First-principles data

At the RPBE on rescaled rev-vdW-DF2 geometries level, Si in place of one Ni atom 1.7 Å below the ferromagnetic Ni(100) surface (remark: the same calculation in rev-vdW-DF2 missed its lab check on pure metals) shows a substitution energy of Si for Ni relative to solid Si and ferromagnetic bulk Ni of -1.48 eV and an E_seg (vs. equivalent site 5.2 Å deep, negative when this site is preferred) of 0.02 eV.
According to DD-PBE0 on HSE06 geometries, the fluorine-silicon pair (FO–SiLa) in hexagonal La2O3 (P-3m1) (charge +1, spin 1/2, on the O site with 6 La at a mean 2.73 Å, about C1 symmetry, nucleus: La with 7 O at 2.32 to 2.88 Å, 3.76 Å from the atom with the most spin) (remark: this charge is never the stable one; the cell is far too small for this state) has an integrated spin magnetization in the atom's Voronoi volume of 0.114 electrons.
At the ωB97M-V/SMD//B3LYP-D4 level, HF2⁻ cleavage of Si-C in Si(OH)3-C6H5(aq), a cluster model of a low-κ film as made or after plasma (with 3 extra explicit water molecules and 1 M etchant, via an associative route) (remark: this method missed its lab check) shows a Gibbs free energy of association of the separated reactants into the reactant complex at 25 °C of 5.8 kJ mol⁻¹, a ΔG_TS1 relative to the sum of the isolated reactants (Si–F bond making, T = 25 °C) of 53.6 kJ mol⁻¹, a Gibbs free energy of the intermediate (adduct) relative to the separated reactants at 25 °C of 33.2 kJ mol⁻¹, a Gibbs free energy change ΔG on going from the separated reactants to the second TS (Si–C scission and hydrogen transfer) at 25 °C of 116.2 kJ mol⁻¹ and a relative free energy of the product complex (PC) at 25 °C, with the sum of the isolated reactants set to zero of -96.7 kJ mol⁻¹.
At the r2SCAN meta-GGA level, 1L Ga2S2Se (α-In2Se3 prototype, bottom→top S-Ga-S-Ga-Se) (polar AbBaC form in the polar form's cell, polar form meaning the one with the fourfold metal on the bottom side) (remark: not checked against measurements) shows a relative energy with respect to the polar structure of 7.37 meV per 5-atom cell.
According to HSE06 hybrid DFT, interstitial C near the interface of nitrided SiO2 on the polar faces of 4H-SiC (5.5 Å into the amorphous SiO2 from interface 1, the Si face, (0001), of 4H-SiC against nitrided SiO2, bonded to 1 O + 1 Si at charge +2, bonded to 1 O + 2 Si at charge -1) (remark: one site in one model) has a total spin magnetic moment (q = +2) of 0.00 μB, a C–O bond length, the shortest bond of the C atom, in charge state +2 of 1.112 Å and an IAO charge of the C atom, charge state +2 of 0.34 e.
According to PBEsol ΔSCF on r2SCAN geometries, the fluorine-vacancy pair (FO–VO) in wurtzite BeO (P63mc) (charge -1, atom: Be with 2 O at 1.80 Å and 4 Be at 2.11 to 2.21 Å, 1.1 Å from the defect) (remark: such values missed their lab check, which had only other elements) has a Be 1s core-level shift relative to the perfect crystal of -2.93 eV.
At the rev-vdW-DF2 level, an ordered monolayer of the sulfonic acid C4H10O3S (R-SO3H → RSO3* + H*, R = butyl, H* on a surface anion) on clean rutile SnO2(110) (remark: not checked against measurements; sensitive to the slab's thickness; a small difference, which magnifies errors; at one density or more, not every molecule is bonded to the surface) shows a reaction energy per additional molecule as coverage goes from 3.11 to 4.66 nm⁻² (negative if favourable) of -1.2 eV.
At the r2SCAN meta-GGA level, an O atom (bonded to 2 Ga and 2 Zn; 3.82 Å from the defect) at an O vacancy holding one H (charge +1; as H on metal; the missing O was bonded to 2 Ga and 1 Zn; nearest metals Ga at 1.8 Å, Ga at 1.9 Å, Zn at 2.6 Å, Zn at 2.9 Å and Ga at 3.3 Å) in Ga-Zn-O in the amorphous phase (Ga:Zn at. ratio 1:1) (remark: not checked against measurements; a learned potential made the glass; without the cell's charged background, about 0.2 eV higher per unit of positive charge; with the core hole its sign may differ) shows an initial-state O 1s core-level binding energy shift relative to the O average in the defect-free film of 0.62 eV and a ΔEB(O 1s, initial state) with respect to the same site in the defect-free cell of 0.17 eV.